Calculated properties

[DFT (r2SCAN)] rhombohedral Hf5ZnB8 (space group R-3m), substrate: AlN(0001): epitaxial strain on AlN(0001) (best simple match) = 1.0 %, strain ε of the best symmetry-retaining coincidence lattice with AlN(0001) = 1.0 %, epitaxial strain on AlN(0001) (best simple symmetry-preserving lattice match) = 1.0 %, MCIA on AlN(0001) (mismatch ≤ 2%) = 8 Å²